DFT results

| Compound | Case | Theory | Remark | BE(Ir 4f7/2) relative to the Fermi edge with single-line experimental calibration [eV] | Ir 4f7/2 binding energy shift relative to the substrate peak [eV] |
|---|---|---|---|---|---|
| adsorbate-free Ir(111) | surface Ir atom (bonded to 9 Ir, and to 2 C of the adsorbate; 0.2 Å above the adsorbate-free surface's top heavy atom; one of 2 alike) beside the adsorbed product of the step Ru(EtCp)2 → Ru(EtCp)* + EtCp*, adsorbed at a surface density of 0.98 × 10¹⁴ per cm² | RPBE ΔSCF on r²SCAN+rVV10 geometries | its lab check passed, but had no case like this; the product may have lower forms | 60.62 | -0.19 |